Calculated properties

rutile TiO2 with 1 Al for Ti and 1 F for O in 8 formula units, lowest arrangement found, (101) film clamped to the lattice of IrO2, space group P1 by r2SCAN+rVV10 (remark: not checked against measurements; for one orientation of the dopants) -> energy of the strained cell relative to the stress-free cell 6.2 meV per formula unit, mean of the two in-plane principal stresses (tension taken as positive) -1.9 GPa, strain applied to the film plane via the basal-plane lattice parameter (tension positive) -2.12 %, in-plane lattice-mismatch strain via c (negative if compressive) 7.39 %
Sr5Ti4O13 member of the Ruddlesden-Popper homologous series, (001) film clamped to the lattice of SrRuO3, space group Cc by PBEsol (remark: not checked against measurements; its symmetry isn't settled) -> energy of the strained cell relative to the stress-free cell 6.2 meV per formula unit, mean of the two in-plane principal stresses (tension taken as positive) 0.9 GPa, applied biaxial strain (positive for tension) 0.37 %
anatase phase of TiO2, (001) film at +3% biaxial strain, space group P41212 by PBEsol (remark: not checked against measurements) -> energy of the strained cell relative to the stress-free cell 53.4 meV per formula unit, mean of the two in-plane principal stresses (tension taken as positive) 7.8 GPa
rutile TiO2 with 1 Ge for Ti in 8 formula units, (101) film clamped to the lattice of MoO2, space group P1 by r2SCAN+rVV10 (remark: not checked against measurements) -> energy of the strained cell relative to the stress-free cell 125.0 meV per formula unit, mean of the two in-plane principal stresses (tension taken as positive) 11.6 GPa, strain applied to the film plane via the basal-plane lattice parameter (tension positive) 6.22 %, in-plane lattice-mismatch strain via c (negative if compressive) -5.57 %